{"formula": "In–La pair (neutral atoms, isolated)", "case": "lowest electronic state found, classical scattering, repulsive part of the potential, vs. center-of-mass energy", "xc": "scalar-relativistic MP2", "remark": "not checked against measurements", "diffusion cross section at 100 eV [Å²]": 5.88, "diffusion cross section at 300 eV [Å²]": 3.68, "diffusion cross section at 1000 eV [Å²]": 2.09, "diffusion cross section at 3000 eV [Å²]": 1.12}
{"formula": "Si–Ru pair (neutral atoms, isolated)", "case": "lowest electronic state found, classical scattering, repulsive part of the potential, vs. center-of-mass energy", "xc": "scalar-relativistic r2SCAN", "remark": "not checked against measurements", "diffusion cross section at 100 eV [Å²]": 3.59, "diffusion cross section at 300 eV [Å²]": 2.24, "diffusion cross section at 1000 eV [Å²]": 1.12, "diffusion cross section at 3000 eV [Å²]": 0.538}
{"formula": "Be–S pair (neutral atoms, isolated)", "case": "lowest electronic state found, classical scattering, repulsive part of the potential, vs. center-of-mass energy", "xc": "scalar-relativistic LDA", "remark": "not checked against measurements", "diffusion cross section at 100 eV [Å²]": 1.64, "diffusion cross section at 300 eV [Å²]": 0.784, "diffusion cross section at 1000 eV [Å²]": 0.310, "diffusion cross section at 3000 eV [Å²]": 0.103}
{"formula": "Mn–Sb pair (neutral atoms, isolated)", "case": "lowest electronic state found, classical scattering, repulsive part of the potential, vs. center-of-mass energy", "xc": "scalar-relativistic LDA", "remark": "not checked against measurements", "diffusion cross section at 100 eV [Å²]": 4.46, "diffusion cross section at 300 eV [Å²]": 2.78, "diffusion cross section at 1000 eV [Å²]": 1.46, "diffusion cross section at 3000 eV [Å²]": 0.774}
{"formula": "an isolated pair of neutral Mg and Tl atoms", "case": "lowest electronic state found, classical scattering by the repulsive part of the potential, by centre-of-mass energy", "xc": "scalar-relativistic MP2", "remark": "not checked against measurements", "diffusion cross section at 100 eV [Å²]": 4.07, "diffusion cross section at 300 eV [Å²]": 2.49, "diffusion cross section at 1000 eV [Å²]": 1.27}
{"formula": "Na–S pair (neutral atoms, isolated)", "case": "lowest electronic state found, classical scattering, repulsive part of the potential, vs. center-of-mass energy", "xc": "scalar-relativistic ωB97M-V", "remark": "not checked against measurements", "diffusion cross section at 100 eV [Å²]": 2.45, "diffusion cross section at 300 eV [Å²]": 1.36, "diffusion cross section at 1000 eV [Å²]": 0.622, "diffusion cross section at 3000 eV [Å²]": 0.245}
{"formula": "Ne–Ag pair (neutral atoms, isolated)", "case": "lowest electronic state found, classical scattering, repulsive part of the potential, vs. center-of-mass energy", "xc": "scalar-relativistic r2SCAN", "remark": "not checked against measurements", "diffusion cross section at 100 eV [Å²]": 3.31, "diffusion cross section at 300 eV [Å²]": 1.93, "diffusion cross section at 1000 eV [Å²]": 0.961, "diffusion cross section at 3000 eV [Å²]": 0.451}
{"formula": "an isolated pair of neutral Ge and Zr atoms", "case": "lowest electronic state found, classical scattering by the repulsive part of the potential, by centre-of-mass energy", "xc": "scalar-relativistic ωB97M-V", "remark": "not checked against measurements", "diffusion cross section at 100 eV [Å²]": 4.40, "diffusion cross section at 300 eV [Å²]": 2.69, "diffusion cross section at 1000 eV [Å²]": 1.45, "diffusion cross section at 3000 eV [Å²]": 0.775}
{"formula": "Be–I pair (neutral atoms, isolated)", "case": "lowest electronic state found, classical scattering, repulsive part of the potential, vs. center-of-mass energy", "xc": "scalar-relativistic MP2", "remark": "not checked against measurements", "diffusion cross section at 100 eV [Å²]": 2.71, "diffusion cross section at 300 eV [Å²]": 1.43, "diffusion cross section at 1000 eV [Å²]": 0.626}
{"formula": "Ca–Ba pair (neutral atoms, isolated)", "case": "lowest electronic state found, classical scattering, repulsive part of the potential, vs. center-of-mass energy", "xc": "scalar-relativistic PBE0", "remark": "not checked against measurements", "diffusion cross section at 100 eV [Å²]": 5.11, "diffusion cross section at 300 eV [Å²]": 2.99}
{"formula": "an isolated pair of neutral Si atoms", "case": "lowest electronic state found, classical scattering by the repulsive part of the potential, by centre-of-mass energy", "xc": "scalar-relativistic r2SCAN", "remark": "not checked against measurements", "diffusion cross section at 100 eV [Å²]": 2.73, "diffusion cross section at 300 eV [Å²]": 1.46, "diffusion cross section at 1000 eV [Å²]": 0.677, "diffusion cross section at 3000 eV [Å²]": 0.268}
{"formula": "Ti–Mo pair (neutral atoms, isolated)", "case": "lowest electronic state found, classical scattering, repulsive part of the potential, vs. center-of-mass energy", "xc": "scalar-relativistic r2SCAN", "remark": "not checked against measurements", "diffusion cross section at 100 eV [Å²]": 3.62, "diffusion cross section at 300 eV [Å²]": 2.36, "diffusion cross section at 1000 eV [Å²]": 1.33, "diffusion cross section at 3000 eV [Å²]": 0.666}
{"formula": "Si–S pair (neutral atoms, isolated)", "case": "lowest electronic state found, classical scattering, repulsive part of the potential, vs. center-of-mass energy", "xc": "scalar-relativistic MP2", "remark": "not checked against measurements", "diffusion cross section at 100 eV [Å²]": 2.99, "diffusion cross section at 300 eV [Å²]": 1.59, "diffusion cross section at 1000 eV [Å²]": 0.724}
{"formula": "S–Ni pair (neutral atoms, isolated)", "case": "lowest electronic state found, classical scattering, repulsive part of the potential, vs. center-of-mass energy", "xc": "scalar-relativistic PBE0", "remark": "not checked against measurements", "diffusion cross section at 100 eV [Å²]": 2.85, "diffusion cross section at 300 eV [Å²]": 1.75, "diffusion cross section at 1000 eV [Å²]": 0.920, "diffusion cross section at 3000 eV [Å²]": 0.433}
{"formula": "an isolated pair of neutral Xe and Hf atoms", "case": "lowest electronic state found, classical scattering by the repulsive part of the potential, by centre-of-mass energy", "xc": "scalar-relativistic ωB97M-V", "remark": "not checked against measurements", "diffusion cross section at 100 eV [Å²]": 6.06, "diffusion cross section at 300 eV [Å²]": 3.77, "diffusion cross section at 1000 eV [Å²]": 2.11, "diffusion cross section at 3000 eV [Å²]": 1.18}
{"formula": "F–Ca pair (neutral atoms, isolated)", "case": "lowest electronic state found, classical scattering, repulsive part of the potential, vs. center-of-mass energy", "xc": "scalar-relativistic CCSD(T)", "remark": "not checked against measurements", "diffusion cross section at 100 eV [Å²]": 2.23, "diffusion cross section at 300 eV [Å²]": 1.28, "diffusion cross section at 1000 eV [Å²]": 0.607, "diffusion cross section at 3000 eV [Å²]": 0.244}